{"compound": "Rh (elemental rhodium)", "space_group": "Fm-3m", "system": "one iodine atom captured by a single vacancy, I adjacent to 12 Rh, relative to the vacancy-free host and I2 gas", "method": "r2SCAN", "remark": "not checked against measurements", "dissolution energy neglecting zero-point vibrations [eV]": 2.45, "zero-point-corrected energy of solution ΔE_sol [eV]": 2.46}